When an In monovacancy adjacent to Si substituting for In (VIn–SiIn) in zinc-blende indium phosphide (lowest formation energy configuration for each q) is calculated with HSE06, the relaxation volume (charge state -1, electron reservoir at the VBM) is -32.1 Å³, the relaxation volume ΔV_rel of the -1 charge state, Fermi energy at the conduction band edge is -46.3 Å³, the lower bound over defect orientations of the formation energy change per unit tensile biaxial strain in the (001) plane, charge -1, Fermi level at VBM is 102 meV/%, the upper bound over defect orientations of the formation energy change per unit tensile biaxial strain in the (001) plane, charge -1, Fermi level at VBM is 146 meV/%, the rate of change of the formation energy with uniaxial-stress tensile strain along [110], q = -1, Fermi energy at the valence band edge, lowest value over orientations is 25 meV/% and the upper limit over orientations of the formation energy vs. tensile strain slope, uniaxial stress along [110], charge -1, Fermi energy at the valence band edge is 87 meV/%.

We ran HSE06 on Ca on Al's site next to Zn on Al's site in wurtzite AlN (P63mc) (in its lowest form at each charge) (remark: not checked against measurements) and found that its relaxation volume of the defect with charge 0 is 15.7 Å³, its strain derivative of the formation energy in charge state 0 under tensile biaxial strain in the (001) plane is -372 meV/%, its strain sensitivity of the defect formation energy under [100] uniaxial tensile stress, signed minimum over orientations (q = 0) is -133 meV/% and its maximum ∂E_form/∂ε over orientations, uniaxial tension along [100] with lateral relaxation, charge state 0 is -131 meV/%.

When Re substituting for Al (ReAl) in corundum (aluminum oxide) (lowest formation energy configuration for each q) is calculated with HSE06 (remark: not checked against measurements), the relaxation volume of the defect with charge 0 is 8.5 Å³.

We ran r2SCAN on B substituting for Si adjacent to B substituting for Si (BSi–BSi) in disilicon dinitride oxide (Si2N2O) (Cmc21) (lowest formation energy configuration for each q) (remark: the pair may not be bound; not checked against measurements) and found that its relaxation volume (charge state -2, electron reservoir at the VBM) is -12.2 Å³, its relaxation volume ΔV_rel of the -2 charge state, Fermi energy at the conduction band edge is -33.5 Å³, its slope of defect formation energy vs. (001) biaxial tensile strain, charge state -2, Fermi level at VBM is 166 meV/% and its strain coefficient of the formation energy for uniaxial stress along [100], tension positive, charge state q = -2, EF = VBM is 39 meV/%.

We ran HSE06 on the Co interstitial (Co(i)) in alpha-quartz germania (P3121) (in the energetically most favorable arrangement on its migration route) (remark: a rival form or path lies close; not checked against measurements) and found that its relaxation volume (charge state +2, electron reservoir at the VBM) is 6.7 Å³ and its relaxation volume ΔV_rel of the +2 charge state, Fermi energy at the conduction band edge is 24.6 Å³.

When C interstitial migration in trimolybdenum silicide (Mo3Si) (Pm-3n) (at the highest-energy saddle point for 3D diffusion, C coordinated by 4 Mo and 1 Si) is calculated with r2SCAN (remark: rough, from a coarse k-mesh), the trace of the relaxation volume tensor is 9.8 Å³.

When C on Si's site next to Mg on Si's site in 4H-SiC (P63mc) (in its lowest form at each charge) is calculated with r2SCAN (remark: the spin is unsure; not checked against measurements), the relaxation volume of the defect with charge 0 is 2.6 Å³, the strain derivative of the formation energy in charge state 0 under tensile biaxial strain in the (001) plane is -100 meV/%, the strain sensitivity of the defect formation energy under [100] uniaxial tensile stress, signed minimum over orientations (q = 0) is -98 meV/% and the maximum ∂E_form/∂ε over orientations, uniaxial tension along [100] with lateral relaxation, charge state 0 is 76 meV/%.

We ran DD-r2SCAN on Ta on Sn's site next to Zn on Sn's site in rutile SnO2 (P42/mnm) (in its lowest form at each charge) (remark: not checked against measurements) and found that its relaxation volume of the defect with charge 0 is 0.4 Å³.

We ran DD-r2SCAN on La substituting for Hf adjacent to C substituting for O (LaHf–CO) in ferroelectric orthorhombic hafnia (lowest formation energy configuration for each q) (remark: not checked against measurements) and found that its relaxation volume (charge state -1, electron reservoir at the VBM) is 17.0 Å³, its relaxation volume ΔV_rel of the -1 charge state, Fermi energy at the conduction band edge is 15.2 Å³, its slope of defect formation energy vs. (001) biaxial tensile strain, charge state -1, Fermi level at VBM is -234 meV/% and its strain coefficient of the formation energy for uniaxial stress along [100], tension positive, charge state q = -1, EF = VBM is -105 meV/%.

We ran DD-r2SCAN on vanadium substituting for Ga in zinc-blende gallium phosphide (F-43m) (lowest formation energy configuration for each q) (remark: not checked against measurements) and found that its relaxation volume (charge state -1, electron reservoir at the VBM) is 3.9 Å³, its relaxation volume ΔV_rel of the -1 charge state, Fermi energy at the conduction band edge is 6.7 Å³, its slope of defect formation energy vs. (001) biaxial tensile strain, charge state -1, Fermi level at VBM is -25 meV/%, its rate of change of the formation energy with uniaxial-stress tensile strain along [110], q = -1, Fermi energy at the valence band edge, lowest value over orientations is -25 meV/% and its upper limit over orientations of the formation energy vs. tensile strain slope, uniaxial stress along [110], charge -1, Fermi energy at the valence band edge is 1 meV/%.

We ran r2SCAN on O trapped at a vacancy of B in TaB2 (P6/mmm) (O next to 1 B) (remark: the real crystal is probably full of vacancies, unlike this ideal one; rough, from a coarse k-mesh) and found that its trace of the relaxation volume tensor is 6.9 Å³.

We ran DD-r2SCAN on Ga on Si's site next to interstitial Cr in diamond cubic Si (Fd-3m) (in its lowest form at each charge) and found that its relaxation volume of the defect with charge 0 is 10.3 Å³, its strain derivative of the formation energy in charge state 0 under tensile biaxial strain in the (001) plane is -80 meV/%, its strain sensitivity of the defect formation energy under [110] uniaxial tensile stress, signed minimum over orientations (q = 0) is -40 meV/% and its maximum ∂E_form/∂ε over orientations, uniaxial tension along [110] with lateral relaxation, charge state 0 is -35 meV/%.

When the H interstitial adjacent to Sn substituting for Si (H(i)–Sn(Si)) in α-quartz silica (lowest formation energy configuration for each q) is calculated with HSE06 (remark: not checked against measurements), the relaxation volume of the defect with charge 0 is 33.2 Å³.

When the Cl interstitial (Cl(i)) in titanium carbide (TiC) (Fm-3m) (alternative low-energy site, Cl kicks out a host C atom and occupies its site, coordinated by 6 Ti and 5 C, 0.05 Å from the nearest ideal C position, with host C displaced off-lattice) is calculated with r2SCAN (remark: rough, from a coarse k-mesh), the trace of the relaxation volume tensor is 19.0 Å³.

We ran RPBE on interstitial S in Ni (Fm-3m) (ferromagnetic, most stable site, S next to 6 Ni) (remark: rough, from a coarse k-mesh) and found that its trace of the relaxation volume tensor is 18.8 Å³.

We ran r2SCAN on a Zn monovacancy adjacent to a S monovacancy (VZn–VS) in cubic zinc sulphide (lowest formation energy configuration for each q) (remark: not checked against measurements) and found that its relaxation volume of the defect with charge 0 is 3.5 Å³, its strain derivative of the formation energy in charge state 0 under tensile biaxial strain in the (001) plane is -14 meV/%, its strain sensitivity of the defect formation energy under [110] uniaxial tensile stress, signed minimum over orientations (q = 0) is -15 meV/% and its maximum ∂E_form/∂ε over orientations, uniaxial tension along [110] with lateral relaxation, charge state 0 is 1 meV/%.

When P substituting for Si adjacent to Ge substituting for Si (PSi–GeSi) in β-silicon nitride (P63/m) (lowest formation energy configuration for each q) is calculated with HSE06 (remark: not checked against measurements), the relaxation volume (charge state +1, electron reservoir at the VBM) is 0.9 Å³, the relaxation volume ΔV_rel of the +1 charge state, Fermi energy at the conduction band edge is 3.2 Å³, the slope of defect formation energy vs. (001) biaxial tensile strain, charge state +1, Fermi level at VBM is -42 meV/%, the rate of change of the formation energy with uniaxial-stress tensile strain along [100], q = +1, Fermi energy at the valence band edge, lowest value over orientations is -23 meV/% and the upper limit over orientations of the formation energy vs. tensile strain slope, uniaxial stress along [100], charge +1, Fermi energy at the valence band edge is -3 meV/%.

We ran DD-r2SCAN on the Be interstitial adjacent to Be substituting for Ga (Be(i)–Be(Ga)) in wurtzite gallium nitride (lowest formation energy configuration for each q) (remark: not checked against measurements) and found that its relaxation volume (charge state +1, electron reservoir at the VBM) is -1.5 Å³, its relaxation volume ΔV_rel of the +1 charge state, Fermi energy at the conduction band edge is 4.5 Å³, its slope of defect formation energy vs. (001) biaxial tensile strain, charge state +1, Fermi level at VBM is 12 meV/%, its rate of change of the formation energy with uniaxial-stress tensile strain along [100], q = +1, Fermi energy at the valence band edge, lowest value over orientations is -9 meV/% and its upper limit over orientations of the formation energy vs. tensile strain slope, uniaxial stress along [100], charge +1, Fermi energy at the valence band edge is 30 meV/%.

We ran r2SCAN on Ta substituting for Hf adjacent to La substituting for Zr (TaHf–LaZr) in ordered Hf0.5Zr0.5O2 (Pc) (ordered alloy, ground-state structure in each charge state) (remark: not checked against measurements) and found that its relaxation volume of the defect with charge 0 is 10.4 Å³, its strain derivative of the formation energy in charge state 0 under tensile biaxial strain in the (001) plane is -191 meV/% and its formation energy change per unit tensile strain under [100] uniaxial stress, defect charge 0 is -54 meV/%.

When Ar interstitial migration in tungsten carbide (WC) (P-6m2) (at the rate-limiting saddle point for three-dimensional migration, Ar adjacent to 5 W and 4 C, host C shifted off the lattice sites, while at equilibrium Ar replaces one C and pushes it out) is calculated with r2SCAN (remark: rough, from a coarse k-mesh), the trace of the relaxation volume tensor is 19.6 Å³.

When N trapped at a vacancy of Si in TaSi2 (P6222) (N next to 1 Si and 2 Ta) is calculated with r2SCAN (remark: rough, from a coarse k-mesh), the trace of the relaxation volume tensor is 2.5 Å³.

When Ge on Ga's site next to N on O's site in β-Ga2O3 (C2/m) (in its lowest form at each charge) is calculated with HSE06 (remark: not checked against measurements), the relaxation volume of the defect with charge 0 is 0.9 Å³, the strain derivative of the formation energy in charge state 0 under tensile biaxial strain in the (001) plane is -26 meV/% and the formation energy change per unit tensile strain under [100] uniaxial stress, defect charge 0 is -26 meV/%.

We ran DD-r2SCAN on the Mo interstitial (Mo(i)) in ZB gallium arsenide (lowest formation energy configuration for each q) and found that its relaxation volume (charge state +1, electron reservoir at the VBM) is 9.8 Å³, its relaxation volume ΔV_rel of the +1 charge state, Fermi energy at the conduction band edge is 28.0 Å³, its slope of defect formation energy vs. (001) biaxial tensile strain, charge state +1, Fermi level at VBM is -52 meV/%, its rate of change of the formation energy with uniaxial-stress tensile strain along [110], q = +1, Fermi energy at the valence band edge, lowest value over orientations is -32 meV/% and its upper limit over orientations of the formation energy vs. tensile strain slope, uniaxial stress along [110], charge +1, Fermi energy at the valence band edge is -19 meV/%.

When F at a vacancy trap on the N sublattice of Ta4N3 (I4/mmm) (minimum-energy N position, F coordination: 5 Ta + 4 N) is calculated with r2SCAN (remark: rough, from a coarse k-mesh), the trace of the relaxation volume tensor is 3.9 Å³.